Calculated properties

rev-vdW-DF2 gives SiH₃SiHSiH₃ on Ni/Si-terminated NiSi(111) with preadsorbed acac (1.9 nm⁻²) (1.54 nm² cell, acac: acetylacetonate) a shortest silicon-silicon bond from adsorbate to surface of 2.33 Å, a minimum bond length from adsorbed-species silicon to surface nickel of 2.60 Å, a minimum bond length from adsorbed-species hydrogen to surface nickel of 1.70 Å, a d_max(Si-H) within the adsorbate of 1.60 Å and a Si-Si bond length of the adsorbed species of 2.36 Å.